Calculations on (dimethylamino)trimethylsilane adsorbed on amorphous SiO₂ bearing 4.1 fluorine atoms per square nanometer (simulation cell cross-section 1.45 nm²) with optB88-vdW//r2SCAN+rVV10 (remark: not checked against measurements; one patch of a glass that a learned potential made; the slab has a lower form) yield a molecular adsorption energy (negative if bound) of -0.90 eV.